First-principles data

B-doped tetragonal (P42/nmc) Hf₀.₅Zr₀.₅O₂ with B on 12.5% of cation sites and compensating vacancies on 3.12% of O sites, no applied stress, one SQS realization with cell contents Hf₁₄Zr₁₄B₄O₆₂
functional: r2SCAN+rVV10
remark: the tetragonal cell is distorted, and is tetragonal only on average; the cell is held, and may deform if free
mean Born effective charge of B: 2.89 e
mean Born effective charge of Hf: 5.15 e
mean Born effective charge of Zr: 5.25 e
mean Born effective charge of O: -2.54 e